Calculations on an O atom (bonded to 2 In and 1 Ga; 3.41 Å from the defect) at an O vacancy holding one H (charge +1; as H on metal; the missing O was bonded to 3 In; nearest metals In at 2.0 Å, In at 2.2 Å, In at 2.3 Å, Ga at 3.2 Å and Zn at 3.6 Å) in low-density a-InGaZnO$_{4}$ model with ρ = 4.75 g·cm⁻³ with r2SCAN (remark: not checked against measurements; a learned potential made the glass; without the cell's charged background, about 0.2 eV higher per unit of positive charge; with the core hole its sign may differ) yield an initial-state contribution to the O 1s binding energy shift from the average over O atoms in the defect-free film of 0.19 eV and an initial-state oxygen 1s core-electron binding energy minus that of the same atom without the defect of 0.11 eV.
Calculations on an O atom (bonded to 1 In, 1 Ga and 1 Zn; 2.50 Å from the defect) at interstitial H (charge -1; as H on metal; nearest metals In at 1.8 Å, Zn at 2.0 Å, In at 2.8 Å, Ga at 2.9 Å and Zn at 3.2 Å) in a-InGaZnO (In:Ga:Zn = 1:3:2) with r2SCAN (remark: not checked against measurements; a learned potential made the glass; usually not the lowest form at this charge; without the cell's charged background, about 0.2 eV higher per unit of positive charge; with the core hole its sign may differ) yield an initial-state contribution to the O 1s binding energy shift from the average over O atoms in the defect-free film of -0.45 eV and an initial-state oxygen 1s core-electron binding energy minus that of the same atom without the defect of -0.24 eV.
With r2SCAN, we obtain for an O atom (bonded to 2 In and 2 Zn; 3.21 Å from the defect) at interstitial H (charge +1; as a hydroxyl; nearest metals Zn at 2.5 Å, In at 2.7 Å, Ga at 2.8 Å, Ga at 3.0 Å and In at 3.1 Å) in a-InGaZnO (In:Ga:Zn = 3:1:2) (remark: not checked against measurements; a learned potential made the glass; the structure isn't a minimum in HSE06; without the cell's charged background, about 0.2 eV higher per unit of positive charge; with the core hole its sign may differ) an initial-state contribution to the O 1s binding energy shift from the average over O atoms in the defect-free film of 0.21 eV and an initial-state oxygen 1s core-electron binding energy minus that of the same atom without the defect of 0.08 eV.
Calculations on an O atom (bonded to 3 Ga; 2.57 Å from the defect) at an O vacancy (charge 0; the missing O was bonded to 3 Ga; nearest metals Ga at 1.2 Å, Ga at 1.9 Å, Ga at 2.5 Å, Ga at 3.3 Å and Ga at 3.4 Å) in Ga$_{2}$O$_{3}$ (amorphous) with r2SCAN (remark: not checked against measurements; a learned potential made the glass; includes a lasting rearrangement of the glass; with the core hole its sign may differ) yield an initial-state contribution to the O 1s binding energy shift from the average over O atoms in the defect-free film of 0.19 eV and an initial-state oxygen 1s core-electron binding energy minus that of the same atom without the defect of 0.16 eV.
With r2SCAN, we obtain for an O atom (bonded to 1 Ga and 3 Zn; 3.48 Å from the defect) at interstitial H (charge +1; as a hydroxyl; nearest metals Zn at 2.3 Å, Zn at 2.5 Å, In at 2.5 Å, In at 2.7 Å and In at 2.9 Å) in a-InGaZnO (In:Ga:Zn = 5:1:6) (remark: not checked against measurements; a learned potential made the glass; without the cell's charged background, about 0.2 eV higher per unit of positive charge; with the core hole its sign may differ) an initial-state contribution to the O 1s binding energy shift from the average over O atoms in the defect-free film of 1.00 eV and an initial-state oxygen 1s core-electron binding energy minus that of the same atom without the defect of 0.13 eV.
With r2SCAN, we obtain for an O atom (bonded to 2 In and 1 Zn; to 2 In and 2 Zn without the defect; 3.95 Å from the defect) at interstitial H (charge -1; as a hydroxyl; nearest metals In at 2.6 Å, In at 2.7 Å, In at 2.7 Å, Zn at 2.9 Å and Zn at 3.1 Å) in amorphous In-Zn-O with In:Zn = 1:1 (remark: not checked against measurements; a learned potential made the glass; metals trap two of the electrons, and in HSE06 such forms are almost never as stable as charge +1; includes a lasting rearrangement of the glass; without the cell's charged background, about 0.2 eV higher per unit of positive charge; with the core hole its sign may differ) an initial-state contribution to the O 1s binding energy shift from the average over O atoms in the defect-free film of 0.19 eV and an initial-state oxygen 1s core-electron binding energy minus that of the same atom without the defect of -0.14 eV.
Calculations on an O atom (bonded to 3 Zn; 3.45 Å from the defect) at an O vacancy holding two H (charge +2; as one H on metal and a hydroxyl; the missing O was bonded to 4 Zn; nearest metals Zn at 2.1 Å, Zn at 2.2 Å, Zn at 2.3 Å, Zn at 2.8 Å and Zn at 3.7 Å) in amorphous Ga-Zn-O with Ga:Zn = 1:5 with r2SCAN (remark: not checked against measurements; a learned potential made the glass; without the cell's charged background, about 0.2 eV higher per unit of positive charge; with the core hole its sign may differ) yield an initial-state contribution to the O 1s binding energy shift from the average over O atoms in the defect-free film of -0.84 eV and an initial-state oxygen 1s core-electron binding energy minus that of the same atom without the defect of 0.10 eV.
With r2SCAN, we obtain for an O atom (neighbours In at 2.10 Å (which has 4 O), In at 2.15 Å (6 O), In at 2.26 Å (6 O), In at 2.39 Å (4 O); 2.53 Å from the defect) at interstitial H (charge -1; as H on metal; nearest metals In at 1.8 Å, In at 2.7 Å, In at 2.7 Å, In at 3.1 Å and In at 3.1 Å) in a-InGaZnO (In:Ga:Zn = 10:1:1) (remark: not checked against measurements; a learned potential made the glass; usually not the lowest form at this charge; without the cell's charged background, about 0.2 eV higher per unit of positive charge; with the core hole its sign may differ) an initial-state contribution to the O 1s binding energy shift from the average over O atoms in the defect-free film of 0.63 eV and an initial-state oxygen 1s core-electron binding energy minus that of the same atom without the defect of -0.60 eV.
Calculations on an O atom (bonded to 1 In and 3 Zn; 2.50 Å from the defect) at interstitial H (charge -1; as H on metal; nearest metals Zn at 1.6 Å, Zn at 1.7 Å, Zn at 2.6 Å, Zn at 2.6 Å and Zn at 2.8 Å) in amorphous In-Zn-O with In:Zn = 1:3 with r2SCAN (remark: not checked against measurements; a learned potential made the glass; usually not the lowest form at this charge; includes a lasting rearrangement of the glass; without the cell's charged background, about 0.2 eV higher per unit of positive charge; with the core hole its sign may differ) yield an initial-state contribution to the O 1s binding energy shift from the average over O atoms in the defect-free film of 0.11 eV and an initial-state oxygen 1s core-electron binding energy minus that of the same atom without the defect of -0.12 eV.
With r2SCAN, we obtain for an O atom (bonded to 4 In; 3.05 Å from the defect) at interstitial H (charge -1; as H on metal; nearest metals In at 1.9 Å, In at 2.0 Å, In at 2.9 Å, In at 3.0 Å and In at 3.2 Å) in In$_{2}$O$_{3}$ (amorphous) (remark: not checked against measurements; a learned potential made the glass; usually not the lowest form at this charge; without the cell's charged background, about 0.2 eV higher per unit of positive charge; with the core hole its sign may differ) an initial-state contribution to the O 1s binding energy shift from the average over O atoms in the defect-free film of 0.09 eV and an initial-state oxygen 1s core-electron binding energy minus that of the same atom without the defect of 0.30 eV.
With r2SCAN, we obtain for an O atom (neighbours Ga at 1.97 Å (which has 3 O), Zn at 2.01 Å (4 O), In at 2.15 Å (4 O), In at 2.32 Å (6 O); 2.5 Å from the defect) at an O vacancy (charge 0; the missing O was bonded to 1 In, 1 Ga and 1 Zn; nearest metals Ga at 1.5 Å, Zn at 1.6 Å, In at 2.2 Å, Zn at 3.3 Å and Zn at 3.4 Å) in a-InGaZnO (In:Ga:Zn = 2:1:2) (remark: not checked against measurements; a learned potential made the glass; with the core hole its sign may differ) an initial-state contribution to the O 1s binding energy shift from the average over O atoms in the defect-free film of 0.36 eV and an initial-state oxygen 1s core-electron binding energy minus that of the same atom without the defect of 0.27 eV.
With r2SCAN, we obtain for an O atom (bonded to 2 Ga and 1 Zn; 2.82 Å from the defect) at an O vacancy (charge 0; the missing O was bonded to 3 Ga; nearest metals Ga at 1.5 Å, Ga at 1.9 Å, Ga at 2.5 Å, Ga at 3.1 Å and Ga at 3.5 Å) in amorphous Ga-Zn-O with Ga:Zn = 5:1 (remark: not checked against measurements; a learned potential made the glass; with the core hole its sign may differ) an initial-state contribution to the O 1s binding energy shift from the average over O atoms in the defect-free film of -0.19 eV and an initial-state oxygen 1s core-electron binding energy minus that of the same atom without the defect of -0.08 eV.